Calculated properties

Crystal & Case & Method & Remark & Result \\
\hline
Si(111), with one H on each top Si atom & etch step Cl2(g) → Cl (on a further Si) + Cl (on its neighbour Si), with the surface's Si-Si and Si-Si parted, and Si-H formed (the first reaction of Cl2 near the Si-Si back bond of (*Si)3SiH), 1.15 nm² cell & transition-state theory on r2SCAN+rVV10 & this method missed its lab check on barriers; another bond may react more easily & log10 of the rate in s⁻¹ at which a free site reacts over the barrier with the gas at 1 Torr, 25 °C -4.0; log10 of the rate in s⁻¹ at which a free site reacts over the barrier with the gas at 1 Torr, 250 °C -1.2; log10 of the rate in s⁻¹ at which a free site reacts over the barrier with the gas at 1 Torr, 600 °C 0.3; log10 of the unimolecular rate constant in s⁻¹ at 25 °C, adsorbed state to transition state 2.6; log10 of the unimolecular rate constant in s⁻¹ at 250 °C, adsorbed state to transition state 6.7 \\
H-Ge(100) surface (2×1, 1 H on each dimer atom) & etch step (*Ge)2(*GeH)Ge(OCH3) + HF(g) → (*Ge)2GeF(OCH3) + *GeH2 (HF breaking the Ge-Ge dimer bond), 1.28 nm² supercell & transition-state theory on HSE06-D3(BJ)//r2SCAN+rVV10 with a ωB97M-V cluster correction & r2SCAN+rVV10 missed its lab check on barriers & log base 10 of the number of barrier crossings per second per open site from the gas at 25 °C and 1 Torr -15.3; log base 10 of the number of barrier crossings per second per open site from the gas at 250 °C and 1 Torr -7.3; log base 10 of the number of barrier crossings per second per open site from the gas at 600 °C and 1 Torr -2.9; common logarithm of the rate coefficient in s⁻¹ for crossing the barrier from the adsorbed state at 25 °C -13.9; common logarithm of the rate coefficient in s⁻¹ for crossing the barrier from the adsorbed state at 250 °C -2.3; common logarithm of the rate coefficient in s⁻¹ for crossing the barrier from the adsorbed state at 600 °C 3.9 \\
(101) α-cristobalite SiO₂ bearing 4.9 NH₂ groups per nm² & etch step (*O)2SiF2 + H2O(g) → (*O)SiF2(OH) + *OH (H2O breaking the Si-O back bond; once the site has reacted with 1 HF), 1.63 nm² supercell & transition-state theory on HSE06-D3(BJ)//r2SCAN+rVV10 with a ωB97M-V cluster correction & r2SCAN+rVV10 missed its lab check on barriers; the surface is metastable, as it has a lower form & log base 10 of the number of barrier crossings per second per open site from the gas at 25 °C and 1 Torr -14.7; log base 10 of the number of barrier crossings per second per open site from the gas at 250 °C and 1 Torr -7.8; log base 10 of the number of barrier crossings per second per open site from the gas at 600 °C and 1 Torr -4.0; common logarithm of the rate coefficient in s⁻¹ for crossing the barrier from the adsorbed state at 25 °C -11.3; common logarithm of the rate coefficient in s⁻¹ for crossing the barrier from the adsorbed state at 250 °C -1.8; common logarithm of the rate coefficient in s⁻¹ for crossing the barrier from the adsorbed state at 600 °C 3.3 \\
(110)-oriented GaP surface, otherwise free of adsorbates & reaction AsH3(g) + Cl* → AsH2* + HCl(g) (exchange with a surface group; the molecule's H atom bonds to the surface group's Cl atom, and the rest of the molecule stays on the surface) at a surface Ga atom, H adsorbed on a neighboring P atom, simulation cell of 1.25 nm² & transition-state theory on HSE06-D3(BJ)//r2SCAN+rVV10 & not checked against measurements; the barrier may be largely the molecule's release from another site; the products lie above the transition state & decadic logarithm of the rate of passage over the barrier (s⁻¹ per empty site) starting from gas at 1 Torr and 400 °C -0.1; decadic logarithm of the rate of passage over the barrier (s⁻¹ per empty site) starting from gas at 1 Torr and 550 °C 0.4; decadic logarithm of the rate of passage over the barrier (s⁻¹ per empty site) starting from gas at 1 Torr and 700 °C 0.8; common logarithm of the rate coefficient in s⁻¹ for reaction from the adsorbed state at T = 400 °C 2.4; common logarithm of the rate coefficient in s⁻¹ for reaction from the adsorbed state at T = 550 °C 4.4; common logarithm of the rate coefficient in s⁻¹ for reaction from the adsorbed state at T = 700 °C 5.7 \\
β-Si₃N₄(0001) with 6.0 surface NH₂ and 6.0 surface NH species per square nanometre & reaction N-SiHCl2* + NH2 → N-SiHCl(NH2)* + Cl (ligand's substitution by a radical; following N-H* + SiHCl3 → N-SiHCl2* + HCl; the grafted Si is bonded to one NH of the surface), surface cell area 1.50 nm² & transition-state theory on HSE06-D3(BJ)//r2SCAN+rVV10 with a ωB97M-V cluster correction & not checked against measurements; a barrierless path may exist; a higher saddle may lie on the way; a lower path may exist; the products lie above the transition state & decadic logarithm of the rate per available site in 1/s, from the gas phase over the barrier, at 1 Torr and 100 °C -2.2; decadic logarithm of the rate per available site in 1/s, from the gas phase over the barrier, at 1 Torr and 200 °C -1.3; decadic logarithm of the rate per available site in 1/s, from the gas phase over the barrier, at 1 Torr and 300 °C -0.6; decadic logarithm of the rate per available site in 1/s, from the gas phase over the barrier, at 1 Torr and 400 °C -0.2 \\
4H-SiC(0001), with one OH on each top Si atom & reaction O-H* + AlMe3 → O-AlMe2* + CH4 (first ligand exchange), 0.98 nm² cell & transition-state theory on HSE06-D3(BJ)//r2SCAN+rVV10 with a CCSD(T) cluster correction & r2SCAN+rVV10 missed its lab check on barriers; a lower path may exist; on the hexagonally stacked one of this polytype's two terraces & decadic logarithm of the rate of passage over the barrier (s⁻¹ per empty site) starting from gas at 1 Torr and 100 °C 1.2; decadic logarithm of the rate of passage over the barrier (s⁻¹ per empty site) starting from gas at 1 Torr and 200 °C 0.6; decadic logarithm of the rate of passage over the barrier (s⁻¹ per empty site) starting from gas at 1 Torr and 300 °C 0.3; decadic logarithm of the rate of passage over the barrier (s⁻¹ per empty site) starting from gas at 1 Torr and 400 °C 0.1; common logarithm of the rate coefficient in s⁻¹ for reaction from the adsorbed state at T = 100 °C 4.7; common logarithm of the rate coefficient in s⁻¹ for reaction from the adsorbed state at T = 200 °C 6.4 \\
diamond(100)-(2×1), with one H on each dimer atom & etch step (*C)2(*CH)CH + H(g) → (*C)2CH2 + *CH• (H• breaking the C-C dimer bond), 1.01 nm² cell & transition-state theory on rev-vdW-DF2//r2SCAN+rVV10 & r2SCAN+rVV10 missed its lab check on barriers; semilocal DFT tends to lower or remove radicals' barriers & log10 of the rate in s⁻¹ at which a free site reacts over the barrier with the gas at 1 Torr, 25 °C -16.6; log10 of the rate in s⁻¹ at which a free site reacts over the barrier with the gas at 1 Torr, 250 °C -7.2; log10 of the rate in s⁻¹ at which a free site reacts over the barrier with the gas at 1 Torr, 600 °C -2.1; log10 of the unimolecular rate constant in s⁻¹ at 25 °C, adsorbed state to transition state -11.9 \\
H-passivated GaN(0001), except at the reaction site & reaction H2O(g) + CH3* → OH* + CH4(g) (exchange with a surface group; the molecule's H atom bonds to the surface group's C atom, and the rest of the molecule stays on the surface) at a surface Ga atom, H coverage of 3/4 monolayer, adjacent Ga-H group, surface supercell of 1.05 nm² & transition-state theory on r2SCAN+rVV10 & not checked against measurements & decadic logarithm of the rate per available site in 1/s, from the gas phase over the barrier, at 1 Torr and 900 °C 4.7; decadic logarithm of the rate per available site in 1/s, from the gas phase over the barrier, at 1 Torr and 1100 °C 4.4; log10 of the rate coefficient in s⁻¹ for crossing the barrier out of the adsorbed state at 700 °C 9.1; log10 of the rate coefficient in s⁻¹ for crossing the barrier out of the adsorbed state at 900 °C 9.7; log10 of the rate coefficient in s⁻¹ for crossing the barrier out of the adsorbed state at 1100 °C 10.2 \\
F-terminated m-HfO₂(1̄11) (18.3 F nm⁻²) & ligand transfer F* + AlCl2(CH3) → Cl* + AlFCl(CH3), which hands Cl to a top Hf atom (originally bonded to 5 F and 3 O), surface unit cell of 1.31 nm² & transition-state theory on r2SCAN+rVV10 & this method missed its lab check on barriers; a higher saddle may lie on the way; a lower path may exist; other bonds change too; the barrier may be largely the molecule's release from another site; the products lie above the transition state; the starting site has a lower form; the surface is metastable, as it has a lower form & log10 of the rate in s⁻¹ at which a free site reacts over the barrier with the gas at 1 Torr, 250 °C -2.2; log10 of the rate in s⁻¹ at which a free site reacts over the barrier with the gas at 1 Torr, 350 °C -1.9; log10 of the unimolecular rate constant in s⁻¹ at 150 °C, adsorbed state to transition state -5.5; log10 of the unimolecular rate constant in s⁻¹ at 250 °C, adsorbed state to transition state -2.1; log10 of the unimolecular rate constant in s⁻¹ at 350 °C, adsorbed state to transition state 0.2 \\
clean InP(110) & reaction Bi(CH3)3(g) → Bi(CH3)2* + CH3* (dissociative adsorption; Bi(CH3)2 goes to the P atom and CH3 to the In atom) at two bonded surface atoms (bare In and bare P), 1.47 nm² cell & transition-state theory on r2SCAN+rVV10 & this method missed its lab check on barriers & decadic logarithm of the rate of passage over the barrier (s⁻¹ per empty site) starting from gas at 1 Torr and 400 °C -2.7; decadic logarithm of the rate of passage over the barrier (s⁻¹ per empty site) starting from gas at 1 Torr and 550 °C -2.0; decadic logarithm of the rate of passage over the barrier (s⁻¹ per empty site) starting from gas at 1 Torr and 700 °C -1.5; common logarithm of the rate coefficient in s⁻¹ for reaction from the adsorbed state at T = 400 °C 2.5; common logarithm of the rate coefficient in s⁻¹ for reaction from the adsorbed state at T = 550 °C 4.3; common logarithm of the rate coefficient in s⁻¹ for reaction from the adsorbed state at T = 700 °C 5.5 \\
fluorinated monoclinic ZrO2(-111), with 18.0 F per nm² & ligand transfer F* + BCl3 → Cl* + BFCl2, which hands Cl to a top Zr atom (originally bonded to 5 F and 3 O; already with 1 Cl in place of as many F), 1.33 nm² cell & transition-state theory on rev-vdW-DF2//r2SCAN+rVV10 & r2SCAN+rVV10 missed its lab check on barriers; a lower path may exist; a surface atom is also pulled from its site; the starting surface has a lower form; the surface is metastable, as it has a lower form & log10 of the rate in s⁻¹ at which a free site reacts over the barrier with the gas at 1 Torr, 150 °C -5.5; log10 of the rate in s⁻¹ at which a free site reacts over the barrier with the gas at 1 Torr, 250 °C -4.3; log10 of the rate in s⁻¹ at which a free site reacts over the barrier with the gas at 1 Torr, 350 °C -3.5; log10 of the unimolecular rate constant in s⁻¹ at 150 °C, adsorbed state to transition state 1.8; log10 of the unimolecular rate constant in s⁻¹ at 250 °C, adsorbed state to transition state 3.6; log10 of the unimolecular rate constant in s⁻¹ at 350 °C, adsorbed state to transition state 4.8 \\
CuCl(110) & ligand transfer Cl* + HI → I* + HCl, which hands I to a top Cu atom (originally bonded to 3 Cl), surface unit cell of 1.60 nm² & transition-state theory on ωB97M-V//r2SCAN+rVV10 & r2SCAN+rVV10 missed its lab check on barriers; a lower path may exist; the whole slab distorted, so it may not be the real surface & log10 of the rate in s⁻¹ at which a free site reacts over the barrier with the gas at 1 Torr, 150 °C 0.3; log10 of the rate in s⁻¹ at which a free site reacts over the barrier with the gas at 1 Torr, 250 °C 0.6; log10 of the rate in s⁻¹ at which a free site reacts over the barrier with the gas at 1 Torr, 350 °C 0.7; log10 of the unimolecular rate constant in s⁻¹ at 150 °C, adsorbed state to transition state 6.7; log10 of the unimolecular rate constant in s⁻¹ at 250 °C, adsorbed state to transition state 7.7; log10 of the unimolecular rate constant in s⁻¹ at 350 °C, adsorbed state to transition state 8.3 \\
MgF₂(110) & ligand transfer F* + SnCl4 → Cl* + SnFCl3, which hands Cl to a top Mg atom (originally bonded to 5 F), surface unit cell of 1.58 nm² & transition-state theory on HSE06-D3(BJ)//r2SCAN+rVV10 & r2SCAN+rVV10 missed its lab check on barriers; a higher saddle may lie on the way; a lower path may exist; the products lie above the transition state; the saddle may be that of another motion & log10 of the rate in s⁻¹ at which a free site reacts over the barrier with the gas at 1 Torr, 350 °C 4.4; log10 of the unimolecular rate constant in s⁻¹ at 150 °C, adsorbed state to transition state 4.4; log10 of the unimolecular rate constant in s⁻¹ at 250 °C, adsorbed state to transition state 5.8; log10 of the unimolecular rate constant in s⁻¹ at 350 °C, adsorbed state to transition state 6.8 \\
Si₀.₅Ge₀.₅(100)-2×1 with one H saturating the dangling bond of each dimer atom & etch step (*Ge)2(*SiH)Ge• + CH3Cl(g) → (*Ge)2(*SiH)GeCl + CH3(g) (the dangling bond taking Cl from CH3Cl), 1.22 nm² supercell & transition-state theory on HSE06-D3(BJ)//r2SCAN+rVV10 & this method missed its lab check on barriers; one random arrangement of the alloy; semilocal DFT tends to lower or remove radicals' barriers & log base 10 of the number of barrier crossings per second per open site from the gas at 25 °C and 1 Torr -2.2; log base 10 of the number of barrier crossings per second per open site from the gas at 250 °C and 1 Torr 0.4; log base 10 of the number of barrier crossings per second per open site from the gas at 600 °C and 1 Torr 2.0; common logarithm of the rate coefficient in s⁻¹ for crossing the barrier from the adsorbed state at 25 °C 2.9; common logarithm of the rate coefficient in s⁻¹ for crossing the barrier from the adsorbed state at 250 °C 7.2; common logarithm of the rate coefficient in s⁻¹ for crossing the barrier from the adsorbed state at 600 °C 9.5 \\
hydroxylated α-Al2O3(0001), with 15.3 bridging OH per nm² & reaction O-SiH2(NEt2)* + H2O → O-SiH2(OH)* + HNEt2 (co-reactant's ligand exchange; following O-H* + SiH2(NEt2)2 → O-SiH2(NEt2)* + HNEt2; the grafted Si is bonded to one O of the surface), 1.37 nm² cell & transition-state theory on rev-vdW-DF2//r2SCAN+rVV10 & r2SCAN+rVV10 missed its lab check on barriers; a higher saddle may lie on the way & decadic logarithm of the rate of passage over the barrier (s⁻¹ per empty site) starting from gas at 1 Torr and 100 °C -13.2; decadic logarithm of the rate of passage over the barrier (s⁻¹ per empty site) starting from gas at 1 Torr and 200 °C -10.0; decadic logarithm of the rate of passage over the barrier (s⁻¹ per empty site) starting from gas at 1 Torr and 300 °C -7.9; decadic logarithm of the rate of passage over the barrier (s⁻¹ per empty site) starting from gas at 1 Torr and 400 °C -6.4; common logarithm of the rate coefficient in s⁻¹ for reaction from the adsorbed state at T = 100 °C -10.8; common logarithm of the rate coefficient in s⁻¹ for reaction from the adsorbed state at T = 200 °C -6.0 \\
LiF(100) & ligand transfer F* + CH3COCl → Cl* + CH3COF, which hands Cl to a top Li atom (originally bonded to 5 F), surface unit cell of 1.18 nm² & transition-state theory on ωB97M-V//r2SCAN+rVV10 & r2SCAN+rVV10 missed its lab check on barriers; a lower path may exist; the saddle may be that of another motion & log10 of the rate in s⁻¹ at which a free site reacts over the barrier with the gas at 1 Torr, 150 °C -10.7; log10 of the rate in s⁻¹ at which a free site reacts over the barrier with the gas at 1 Torr, 250 °C -8.5; log10 of the rate in s⁻¹ at which a free site reacts over the barrier with the gas at 1 Torr, 350 °C -6.9; log10 of the unimolecular rate constant in s⁻¹ at 150 °C, adsorbed state to transition state -3.3; log10 of the unimolecular rate constant in s⁻¹ at 250 °C, adsorbed state to transition state -0.4; log10 of the unimolecular rate constant in s⁻¹ at 350 °C, adsorbed state to transition state 1.6 \\
InF₃(011̄2) & ligand transfer F* + SiCl4 → Cl* + SiFCl3, which hands Cl to a top In atom (originally bonded to 6 F; already with 1 Cl in place of as many F), surface unit cell of 1.17 nm² & transition-state theory on RPBE//r2SCAN+rVV10 & r2SCAN+rVV10 missed its lab check on barriers; a lower path may exist & log10 of the rate in s⁻¹ at which a free site reacts over the barrier with the gas at 1 Torr, 150 °C -16.3; log10 of the rate in s⁻¹ at which a free site reacts over the barrier with the gas at 1 Torr, 250 °C -12.9; log10 of the rate in s⁻¹ at which a free site reacts over the barrier with the gas at 1 Torr, 350 °C -10.6 \\
β-ZrF4(100) & ligand transfer F* + SiCl3(CH3) → Cl* + SiFCl2(CH3), which hands Cl to a top Zr atom (originally bonded to 6 F), 1.54 nm² cell & transition-state theory on r2SCAN+rVV10 & this method missed its lab check on barriers & log10 of the rate in s⁻¹ at which a free site reacts over the barrier with the gas at 1 Torr, 150 °C -3.0; log10 of the rate in s⁻¹ at which a free site reacts over the barrier with the gas at 1 Torr, 250 °C -2.4; log10 of the rate in s⁻¹ at which a free site reacts over the barrier with the gas at 1 Torr, 350 °C -2.0; log10 of the unimolecular rate constant in s⁻¹ at 150 °C, adsorbed state to transition state 1.5; log10 of the unimolecular rate constant in s⁻¹ at 250 °C, adsorbed state to transition state 3.5; log10 of the unimolecular rate constant in s⁻¹ at 350 °C, adsorbed state to transition state 4.8 \\
amorphous Si2N2O with 1.7 NH2, 3.4 OH and 3.4 NH per nm² & reaction NH2* + H2S → SH* + NH3 (surface group's replacement), 1.18 nm² surface cell & transition-state theory on rev-vdW-DF2//r2SCAN+rVV10 & not checked against measurements; a higher saddle may lie on the way; its edge-sharing tetrahedra may be unusually reactive; one patch of a glass that a learned potential made & decadic logarithm of the rate of passage over the barrier (s⁻¹ per empty site) starting from gas at 1 Torr and 100 °C -1.4; decadic logarithm of the rate of passage over the barrier (s⁻¹ per empty site) starting from gas at 1 Torr and 200 °C -0.8; decadic logarithm of the rate of passage over the barrier (s⁻¹ per empty site) starting from gas at 1 Torr and 300 °C -0.4; decadic logarithm of the rate of passage over the barrier (s⁻¹ per empty site) starting from gas at 1 Torr and 400 °C -0.1; common logarithm of the rate coefficient in s⁻¹ for reaction from the adsorbed state at T = 100 °C 3.7; common logarithm of the rate coefficient in s⁻¹ for reaction from the adsorbed state at T = 200 °C 5.3 \\
Ge(001)-(2×1) with all other surface sites capped by H & reaction SiH2Cl2(g) → SiH2Cl* + Cl* (dissociative adsorption; SiH2Cl goes to the Ge atom and Cl to the B atom) at the two atoms of one dimer (bare Ge and bare B), surface cell area 2.56 nm² & transition-state theory on HSE06-D3(BJ)//r2SCAN+rVV10 with a ωB97M-V cluster correction & r2SCAN+rVV10 missed its lab check on barriers & decadic logarithm of the rate per available site in 1/s, from the gas phase over the barrier, at 1 Torr and 300 °C -0.5; decadic logarithm of the rate per available site in 1/s, from the gas phase over the barrier, at 1 Torr and 400 °C -0.3; decadic logarithm of the rate per available site in 1/s, from the gas phase over the barrier, at 1 Torr and 500 °C 0.0; log10 of the rate coefficient in s⁻¹ for crossing the barrier out of the adsorbed state at 300 °C 6.2; log10 of the rate coefficient in s⁻¹ for crossing the barrier out of the adsorbed state at 400 °C 7.0; log10 of the rate coefficient in s⁻¹ for crossing the barrier out of the adsorbed state at 500 °C 7.6 \\